Calculated properties

According to r2SCAN shifted to the HSE06 gap, LaSiBO5 (space group P3121) has a refractive index at 589 nm (across c) of 1.74 and a refractive index at 589 nm (along c) of 1.75. At the r2SCAN shifted to the HSE06 gap with spin–orbit coupling level, orthorhombic CsRbAu₂ (space group Amm2) shows a refractive index at 589 nm (along a) of 3.20, a refractive index at 589 nm (along b) of 2.63 and a refractive index at 589 nm (along c) of 2.53. At the r2SCAN+U shifted to the HSE06 gap level, triclinic LiNi(SO₄)F (space group P1̄) shows a refractive index at 589 nm (at 22° from c) of 1.62, a refractive index at 589 nm (at 54° from a) of 1.64 and a refractive index at 589 nm (at 38° from b) of 1.65. At the r2SCAN+rVV10 shifted to the HSE06 gap level, rhombohedral NaTlB₂Cl₈ (space group R3̄) shows a refractive index at 589 nm (across c) of 1.82 and a refractive index at 589 nm (along c) of 1.81. At the r2SCAN+rVV10 shifted to the HSE06 gap level, rhombohedral SnS₂ (space group R3̄m) shows a refractive index at 589 nm (across c) of 2.87 and a refractive index at 589 nm (along c) of 2.77. When SnS2 (P-3m1) is measured, the refractive index is 2.85 (in the basal plane) and the refractive index is 2.16 (along c). At the r2SCAN shifted to the HSE06 gap level, Nb3O5 (space group Cc) shows a refractive index at 589 nm (at 5° from c) of 2.29, a refractive index at 589 nm (nearly perpendicular to the bc plane) of 2.97 and a refractive index at 589 nm (along b) of 3.61. At the r2SCAN shifted to the HSE06 gap level, RbBiCr2O8 (space group Pnna) shows a refractive index at 589 nm (along a) of 2.33, a refractive index at 589 nm (along b) of 2.12 and a refractive index at 589 nm (along c) of 2.31. At the r2SCAN+rVV10 shifted to the HSE06 gap level, monoclinic K₂PuCl₄F₂ (space group C2/m) shows a refractive index at 589 nm (at 45° from c) of 1.65, a refractive index at 589 nm (at 36° from a) of 1.72 and a refractive index at 589 nm (along b) of 1.78. At the r2SCAN+rVV10 shifted to the HSE06 gap level, triclinic CuInI₃Br (space group P1) shows a refractive index at 589 nm (at 41° from c) of 2.24, a refractive index at 589 nm (at 45° from b) of 2.32 and a refractive index at 589 nm (at 49° from c) of 2.35. According to r2SCAN+rVV10 shifted to the HSE06 gap, triclinic C₁₀H₁₂CdN₄O₄ (space group P1̄) has a refractive index at 589 nm (at 47° from b) of 1.52, a refractive index at 589 nm (at 34° from a) of 1.76 and a refractive index at 589 nm (at 32° from c) of 1.80. At the r2SCAN shifted to the HSE06 gap level, orthorhombic ZnScAlS₄ (space group Imma) shows a refractive index at 589 nm (along a) of 2.65, a refractive index at 589 nm (along b) of 2.63 and a refractive index at 589 nm (along c) of 2.59. At the r2SCAN+rVV10 shifted to the HSE06 gap level, In2GeTe6 (space group C2/c) shows a refractive index at 589 nm (along b) of 3.56, a refractive index at 589 nm (nearly perpendicular to the ab plane) of 3.78 and a refractive index at 589 nm (at 3° from a) of 4.64. At the r2SCAN+rVV10 shifted to the HSE06 gap level, triclinic C₄H₁₃GaN₂ (space group P1̄) shows a refractive index at 589 nm (at 18° from b) of 1.60, a refractive index at 589 nm (at 38° from c) of 1.60 and a refractive index at 589 nm (at 35° from a) of 1.64. At the r2SCAN+rVV10 shifted to the HSE06 gap level, monoclinic SrCa₂Sn₃Te₆ (space group C2/m) shows a refractive index at 589 nm (at 35° from c) of 3.89, a refractive index at 589 nm (at 49° from a) of 4.35 and a refractive index at 589 nm (along b) of 4.35. According to r2SCAN shifted to the HSE06 gap, monoclinic NaCrP₂S₆ (space group P2₁/c) has a refractive index at 589 nm (at 7° from a) of 2.24, a refractive index at 589 nm (nearly perpendicular to the ab plane) of 2.61 and a refractive index at 589 nm (along b) of 2.71. According to r2SCAN shifted to the HSE06 gap, Ca5Au2N4 (space group P4/ncc) has a refractive index at 589 nm (across c) of 2.52 and a refractive index at 589 nm (along c) of 3.24. According to r2SCAN shifted to the HSE06 gap, rhombohedral Y₉InSi₃S₂₁ (space group R3) has a refractive index at 589 nm (across c) of 2.65 and a refractive index at 589 nm (along c) of 2.66. According to r2SCAN+rVV10 shifted to the HSE06 gap, monoclinic C₄H₄N₈ (space group P2₁/c) has a refractive index at 589 nm (at 33° from a) of 1.64, a refractive index at 589 nm (at 57° from c) of 1.87 and a refractive index at 589 nm (along b) of 2.06. At the r2SCAN+rVV10 shifted to the HSE06 gap level, tetragonal Cs₂RbH₃ (space group I4/mmm) shows a refractive index at 589 nm (across c) of 1.74 and a refractive index at 589 nm (along c) of 1.73. According to r2SCAN+rVV10 shifted to the HSE06 gap, hexagonal GdHIBr (space group P6₃mc) has a refractive index at 589 nm (across c) of 2.22 and a refractive index at 589 nm (along c) of 2.17. According to r2SCAN+rVV10 shifted to the HSE06 gap, Rb2Sn2SeS2 (space group C2/m) has a refractive index at 589 nm (at 21° from a) of 2.42, a refractive index at 589 nm (at 52° from c) of 3.20 and a refractive index at 589 nm (along b) of 3.45. According to r2SCAN shifted to the HSE06 gap, tetragonal TlBa₂NbO₆ (space group I4/m) has a refractive index at 589 nm (across c) of 2.23 and a refractive index at 589 nm (along c) of 2.24. According to r2SCAN shifted to the HSE06 gap, MnPtPaO6 (space group C2/c) has a refractive index at 589 nm (at 36° from a) of 2.76, a refractive index at 589 nm (at 37° from c) of 3.08 and a refractive index at 589 nm (along b) of 3.11. According to r2SCAN+rVV10 shifted to the HSE06 gap, monoclinic KH₂At (space group P2₁/m) has a refractive index at 589 nm (nearly perpendicular to the ab plane) of 1.71, a refractive index at 589 nm (at 9° from a) of 1.75 and a refractive index at 589 nm (along b) of 1.76. According to r2SCAN+U+rVV10 shifted to the HSE06 gap, monoclinic InTi₂Cl₈ (space group C2/m) has a refractive index at 589 nm (at 31° from a) of 1.72, a refractive index at 589 nm (nearly perpendicular to the ac plane) of 2.01 and a refractive index at 589 nm (at 46° from c) of 2.09. At the r2SCAN+rVV10 shifted to the HSE06 gap level, rhombohedral TlAgCa₂Br₆ (space group R3) shows a refractive index at 589 nm (across c) of 1.97 and a refractive index at 589 nm (along c) of 1.94. According to r2SCAN+U+rVV10 shifted to the HSE06 gap, tetragonal K₂VCl₄F (space group P4/mmm) has a refractive index at 589 nm (across c) of 1.71 and a refractive index at 589 nm (along c) of 1.60. According to r2SCAN shifted to the HSE06 gap, monoclinic Na₂CaHfSe₄ (space group P2/m) has a refractive index at 589 nm (at 41° from c) of 2.49, a refractive index at 589 nm (along b) of 2.76 and a refractive index at 589 nm (at 23° from a) of 2.77. According to r2SCAN+rVV10 shifted to the HSE06 gap, C8H24Cl2N2Si4 (space group P21/c) has a refractive index at 589 nm (at 51° from a) of 1.59, a refractive index at 589 nm (along b) of 1.60 and a refractive index at 589 nm (at 28° from c) of 1.62. At the r2SCAN shifted to the HSE06 gap level, orthorhombic Fe₂SiS₄ (space group Pnma) shows a refractive index at 589 nm (along a) of 2.80, a refractive index at 589 nm (along b) of 2.83 and a refractive index at 589 nm (along c) of 2.83. At the r2SCAN+rVV10 shifted to the HSE06 gap level, tetragonal CsAuSe₂ (space group P4/mbm) shows a refractive index at 589 nm (across c) of 2.67 and a refractive index at 589 nm (along c) of 4.09. At the r2SCAN shifted to the HSE06 gap level, β-TaON shows a refractive index at 589 nm (nearly perpendicular to the bc plane) of 2.69, a refractive index at 589 nm (at 4° from c) of 2.79 and a refractive index at 589 nm (along b) of 2.93.